Simulation summary

formula  symmetry  system  theory  calculated min. direct gap [eV]  measured
2H-SiC  P63mc  +0.5% biaxial strain in the (10-10) plane  PBEsol  3.840  unstrained SiC (3C, F-43m): smallest direct gap 6.0 eV (298 K)
sphalerite (ZnS)  -  under uniaxial strain of -3% in the [001] direction  GW (G0W0 from PBE)  3.300  unstrained ZnS (sphalerite, F-43m): band gap 3.6 eV